a-InGaZnO₄ obtained at a quenching rate of 270 K ps⁻¹, O atom (bonded to 2 In and 1 Ga; 3.11 Å from the defect) at interstitial H (charge -1; as a hydroxyl; nearest metals Ga at 2.4 Å, In at 2.5 Å, Zn at 2.5 Å, In at 2.8 Å and In at 2.8 Å) | HSE06 on r2SCAN geometries (remark: such values missed their lab check; a learned potential made the glass; metals trap two of the electrons, and in HSE06 such forms are almost never as stable as charge +1; includes a lasting rearrangement of the glass) | ¹⁷O quadrupole coupling constant (C_Q) 6.17 MHz